Calculated properties

optB86b-vdW run on a bilayer of H-MoSTe (S-Mo-Te from the bottom) in AbA BcB stacking, sites lettered from the bottom, anions in capitals (remark: not checked against measurements; rough, as the gap is nearly or fully closed) finished: Δφ (electrostatic potential in vacuum, above minus below) = 2539.5 mV, rigid-layer shear (C) mode frequency = 20.1 cm⁻¹, layer-breathing phonon frequency with the layers treated as rigid = 30.3 cm⁻¹
HSE06 on r2SCAN geometries run on non-crystalline In–Ga–Zn oxide with [In]:[Ga]:[Zn] = 2:3:1, H atom (neighbours In at 1.75 Å (which has 4 O), Ga at 1.86 Å (3 O); nearest O at 2.34 and 2.36 Å) at an O vacancy with one H 2.9 Å away (charge -1; as H on metal; the missing O was bonded to 1 In and 2 Ga; the metals nearest to the vacant site are Ga at 1.4 Å, Ga at 1.6 Å, In at 2.2 Å, Ga at 2.8 Å and Ga at 3.5 Å) (remark: such values missed their lab check, which had only other elements; a learned potential made the glass; metals trap two of the electrons, and in HSE06 such forms are almost never as stable as charge +1) finished: quadrupolar coupling C_Q(²H) = 0.080 MHz, EFG tensor asymmetry = 0.16
r²SCAN run on Ga interstitial near the amorphous Al2O3/amorphous InGa3Zn2O8 interface, 6.8 Å into the amorphous InGa3Zn2O8 from interface 1, bonded to 4 O at charge +3, bonded to 1 In + 3 O at charge +1, Fermi level at the VBM of amorphous InGa3Zn2O8, against α-Ga (remark: one site in one model; includes a wider rearrangement of the stack; not checked against measurements) finished: formation energy (q = +2) = -2.86 eV
rev-vdW-DF2 run on bare InAs(110), band of the In-O stretch of O bonded to In and Mo (mixed with the skeletal bend at Mo bonded to As, Cl and two O; skeletal bend at In bonded to three As and O; one mode per cell) at the reacting site after the step MoO2Cl2 → MoO2Cl* + Cl*, 1.6 nm² cell (remark: the product may have lower forms) finished: average bond length for the stretching mode = 2.472 Å
harmonic transition-state theory on r2SCAN+rVV10//rev-vdW-DF2 run on elementary step Al(CH3)2Cl* → Al(CH3)2* + Cl* on IrAl(110) (Al/Ir termination, CH3 precoverage 7.8 nm⁻²), 1.02 nm² surface supercell (remark: the same calculation in rev-vdW-DF2 missed its lab check on clean surfaces' barriers; the surface itself rearranges; the layer rearranges into a higher form than its reference, and a lower one may exist; may be too fast, as any rise to the separated fragments isn't counted) finished: log10 of the forward rate constant in s⁻¹ at 200 °C = -15.5, log10 of the forward rate constant in s⁻¹ at 300 °C = -11.0, log10 of the forward rate constant in s⁻¹ at 400 °C = -7.8, log10 of the reactive sticking probability at 300 °C, assuming no blocking by the layer = -22.1
r2SCAN-D4/SMD//B3LYP-D4 run on the aqueous cleavage of the In-O bond of InCl2(H2O)-OIn(OH)2(H2O) (a cluster model of In2O3) by H2O2 (keeping its O-O bond), 3 further explicit waters, etchant at 1 mol/L, a path on which the metal first binds the new group (remark: this method missed its lab check; the metal has fewer neighbors than in many solids, so may react far more easily than its film; the metal may hold too few waters; ωB97M-V's barriers on metals are below measured ones; forms with a further bridge, which can be much lower, were left out) finished: largest free energy barrier at 25 °C measured from the reactants or any preceding minimum = 33.5 kJ mol⁻¹, decadic logarithm of the Eyring–Polanyi rate per bond in s⁻¹ at 25 °C with etchant at 1 mol dm⁻³ = 6.9
r2SCAN+rVV10//rev-vdW-DF2 run on NiCl2* + Si* -> NiCl* + SiCl* on Ni (111) (remark: the same calculation in rev-vdW-DF2 missed its lab check; the saddle is only one stage's, and another may be higher; a lower minimum lies just before the saddle; DFT didn't follow the whole path) finished: barrier height from the separately adsorbed reactants = 0.22 eV
binary-encounter-Bethe (BEB) theory on G0W0 levels//ωB97X-D3(BJ) run on gaseous Ru(MeCp)H, name: hydrido(methylcyclopentadienyl)ruthenium (remark: not checked against measurements) finished: maximum total electron-impact ionization cross section = 23.1 Å², incident electron energy at maximum ionization cross section = 70 eV
r2SCAN+rVV10 run on CaMgSi2O6 glass, reaction Si-O + NH3 → Si-NH2 + H-O of one molecule with one Si-O bond, at one 1.6 Å bond picked as typical, with the attacked Si bonded to 4 O, and the leaving O to 1 Si, 1 Mg and 1 Ca at angles of 118° and 144° to the bond (remark: a learned potential made the glass; leaves out any barrier to the bond's final parting) finished: calculated band gap E_g at Γ for the transition structure = 3.92 eV
harmonic transition-state theory on rev-vdW-DF2 run on reaction Co(cyclo[C(CHCH3)CHCHCHCH])(EtCp)* → Co(EtCp)* + cyclo[C(CHCH3)CHCHCHCH]* on Al/Co-terminated CoAl(110) (remark: this method missed its lab check on barriers; no saddle, as the path falls straight to the products) finished: log10 of the forward rate constant in s⁻¹ at 200 °C = 10.9, log10 of the forward rate constant in s⁻¹ at 300 °C = 11.3, log10 of the forward rate constant in s⁻¹ at 400 °C = 11.7, log10 of the reverse reaction rate per site in s⁻¹ at unit coverages and 300 °C = 1.6
HSE06-D3(BJ)//r2SCAN+rVV10 run on clean Si(001)-2×1, reaction GeH3SiH3(g) → GeH2SiH3* + H* (dissociative adsorption) at facing atoms of two dimer rows (bare Si and bare Si), 2.36 nm² cell (remark: its k-points omit Γ, so the gap may be too wide) finished: calculated band gap of the thin slab before the reaction step (surface states included) = 0.94 eV, highest occupied level of the slab relative to the vacuum level before the reaction = -5.50 eV, position of the initial slab's lowest empty electronic state relative to E_vac = -4.56 eV
B2GP-PLYP-D3(BJ)//ωB97X-D3(BJ) run on the gas-phase dissociative electron attachment e⁻ + Te(NH2)(NEt2) → Te(NH2)⁻ + NEt2 (remark: not checked against measurements) finished: thermochemical reaction threshold ΔE(0 K) = 0.33 eV
r2SCAN-D4//ωB97X-D3(BJ) run on gaseous Ru(CO)2(tBu-dad), name: dicarbonyl(1,4-di-tert-butyl-1,4-diazabutadiene)ruthenium (remark: not checked against measurements) finished: vertical detachment energy (VDE) of the anion = 1.91 eV
r²SCAN run on a-InGaO (In:Ga = 1:2), Ga atom (bonded to 4 O; 2.86 Å from the defect) at an O vacancy (charge +2; the missing O was bonded to 2 In and 1 Ga; nearest metals Ga at 2.1 Å, In at 2.2 Å, In at 2.4 Å, Ga at 2.9 Å and Ga at 3.4 Å) (remark: not checked against measurements; a learned potential made the glass; without the cell's charged background, about 0.2 eV higher per unit of positive charge; with the core hole its sign may differ) finished: initial-state gallium 1s core-electron binding energy minus its mean value in the film without defects = -0.10 eV, initial-state Ga 1s core-level binding energy shift relative to the same atom in the defect-free structure = 0.11 eV
r2SCAN+rVV10 run on otherwise clean Si(001)-2×1, with one Ge atom just under the site, reaction SiH3* → SiH2* + H* (decomposition of an adsorbed fragment; the group's H moves to a surface Si atom that is three or more bonds from its site) at the two atoms of one dimer (Si-SiH3 and Si-H), 2.36 nm² cell (remark: this method missed its lab check on barriers; a bare dimer is flat rather than buckled in some state; a spin crossing wasn't calculated; a structure isn't fully relaxed) finished: activation energy barrier (E_a) = 0.90 eV, reverse activation energy = 0.41 eV
harmonic transition-state theory on optB88-vdW//rev-vdW-DF2 run on the reaction HCOOH* → CHOH* + O* on Mo(321) precovered with 3.6 N(CH3)2 per nm², 1.11 nm² cell (remark: the same calculation in rev-vdW-DF2 missed its lab check on clean surfaces' barriers) finished: log10 of the forward rate constant in s⁻¹ at 200 °C = 8.4, log10 of the forward rate constant in s⁻¹ at 300 °C = 9.2, log10 of the forward rate constant in s⁻¹ at 400 °C = 9.8
r²SCAN run on trinickel silicide (Pm-3m), W interstitial (remark: not checked against measurements; it pushes an atom of Ni off its site) finished: dissolution energy of W, referenced to bulk W = 5.13 eV
r²SCAN run on 2H-aluminum nitride, Y–Mg defect pair (Y_Al–Mg_Al), in the q = -1 charge state (remark: such values missed their lab check, which had only other elements) finished: mean Al 2p BE shift vs. defect-free bulk in the initial-state approximation (2 atoms 2.8 Å from the defect centre, lower-valued of 2 groups at this distance) = -0.71 eV, initial-state Al 2p core-level binding energy shift relative to the pristine crystal for an atom 2.8 Å from the defect center (higher value of 2 inequivalent site types at that distance) = -0.65 eV, initial-state ΔBE(Al 2p) vs. defect-free crystal (single atom at r = 3.7 Å from defect center) = -0.26 eV, initial-state Al 2p BE shift vs. the perfect crystal (avg. of 2 atoms, 4.1 Å from defect center) = -0.62 eV, initial-state Al 2p BE shift vs. the perfect crystal (avg. of 2 atoms, 4.3 Å from defect center) = -0.56 eV
DD-PBE0 on HSE06 geometries run on diamond-cubic germanium, H–vacancy defect pair (H_i–V_Ge), at the measured lattice, charge -2, spin 1/2, about Cs symmetry, nucleus: Ge with 4 Ge at 2.45 to 2.46 Å, 4.31 Å from the atom with the most spin, mean of 2 alike (remark: probably depends on the cell's size; sensitive to the k-mesh; the isotropic part lacks core polarization) finished: a_iso(⁷³Ge) = -3.65 MHz, b(⁷³Ge) (hyperfine tensor with A∥ = a + 2b) = -1.00 MHz
HSE06 band edges on the r2SCAN+rVV10 line-up run on polar Pca2_1 HfO2(001) slab between the N faces of two WN(0001) electrodes shorted together, 8 cation monolayers, single-domain state, abrupt contacts to NiAs-type WN strained onto the film, P defined relative to centrosymmetric cubic fluorite (remark: this method missed its lab check; the electrode is strained by up to 6.7%; an electrode reconstructed) finished: electron Schottky barrier height with polarization pointing away from the interface = 2.16 eV, hole Schottky barrier height with polarization pointing toward the interface = 0.92 eV
ωB97M-V/SMD//B3LYP-D4 run on the aqueous cleavage of the Ti-O bond of Ti(OH)3-OTi(OH)3 (a cluster model of TiO2) by acetic acid, 3 further explicit waters, etchant at 1 mol/L, a path on which the metal first binds the new group (remark: this method missed its lab check; rough, as its top isn't a saddle; B3LYP-D4 and ωB97M-V disagree, so the saddle may be misplaced; the metal has fewer neighbors than in many solids, so may react far more easily than its film; the metal may hold too few waters; ωB97M-V's barriers on metals are below measured ones; forms with a further bridge, which can be much lower, were left out) finished: contribution of the gas-phase electronic energy to Δ‡G at T = 25 °C = 48.7 kJ mol⁻¹, continuum solvation correction ΔΔG_solv to the free-energy barrier at 25 °C = -7.7 kJ mol⁻¹, zero-point energy contribution to the Gibbs free energy of activation at 25 °C = 2.6 kJ mol⁻¹, thermal enthalpy part of the Gibbs energy barrier at 25 °C = -4.6 kJ mol⁻¹, -TΔS term in the Gibbs free energy barrier at 25 °C = 8.3 kJ mol⁻¹
r²SCAN run on Mg at the Σ5 (001) twist grain boundary in fcc Ir, one solute atom per 0.74 nm² (remark: only its sign was checked against measurements) finished: ΔW_sep per solute atom (Rice-Wang), solute at the most stable site of either fracture surface, negative for embrittlement = -0.64 eV, Δ(2γ_int), solute at its most stable site on either fracture surface = -0.14 J/m2
PBEsol ΔSCF on r2SCAN+rVV10 geometries run on NiSi(010) (clean surface, Pnma indexing, b = shortest axis), surface Si atom (bonded to 4 Ni and Si, and to P of the adsorbate; 0.1 Å above the adsorbate-free surface's top heavy atom; one of 2 alike) beside intact adsorbed PCl3, coverage 0.89 × 10¹⁴ cm⁻² (remark: its lab check passed, but had no case like this; the thin slab distorts; the surface is metastable, as it has a lower form; at best metastable, as a reacted form is lower) finished: BE(Si 2p3/2) relative to the Fermi edge with single-line experimental calibration = 99.60 eV, Si 2p3/2 binding energy shift relative to the substrate peak = -0.17 eV
G0W0@ωB97X-D3(BJ)//ωB97X-D3(BJ) run on gaseous Al(NEt2)3, name: tris(diethylamido)aluminium (remark: not checked against measurements) finished: IE of occupied level 8, numbered from the top with degenerate levels merged = 13.3 eV, IE of occupied level 9, numbered from the top with degenerate levels merged = 13.5 eV, IE of occupied level 10, numbered from the top with degenerate levels merged = 14.1 eV, IE of occupied level 11, numbered from the top with degenerate levels merged = 14.4 eV, IE of occupied level 12, numbered from the top with degenerate levels merged = 15.1 eV, IE of occupied level 13, numbered from the top with degenerate levels merged = 15.5 eV